Calculated properties

compound, case, functional, remark, result
m-HfO2(010) with TiN(001) top and bottom electrodes and 3.7 additional O atoms per nm², "Al on N's site (2.4 Å into the monoclinic HfO2(010) from the electrode's outer plane; nearest its centre are Al at 0.0 Å, O at 1.8 Å and O at 1.9 Å) in a stack", PBEsol on r2SCAN geometries, atoms' shifts narrowly missed their lab check; one small model of the interface; includes a wider rearrangement of the stack; atoms move off their sites, "initial-state ΔBE(Hf 4f) due to the defect (single atom, higher ΔBE of 2 site types 3.0 Å from defect center) 0.76 eV; initial-state O 1s BE with the defect minus that without it, for one atom 3.1 Å from the defect center -0.09 eV; initial-state O 1s BE with the defect minus that without it, for one atom 3.2 Å from the defect center -0.03 eV; initial-state Ti 2p BE with the defect minus that without it, for one atom 3.2 Å from the defect center -0.66 eV; initial-state Hf 4f BE with the defect minus that without it, for one atom 3.3 Å from the defect center 0.33 eV; initial-state Ti 2p BE shift due to the defect for the atom with the lower of 2 distinct values 3.3 Å from its center -0.53 eV"
amorphous HfO2 on amorphous In2O3, "O vacancy with added 2 F (charge 0; 0.8 Å into the amorphous In2O3 from the interface; nearest its centre are F at 1.1 Å, F at 1.4 Å and In at 1.8 Å) in a stack", PBEsol on HSE06 geometries, atoms' shifts narrowly missed their lab check; one small model of the interface, "initial-state Hf 4f BE with the defect minus that without it, for one atom 4.4 Å from the defect center -0.09 eV"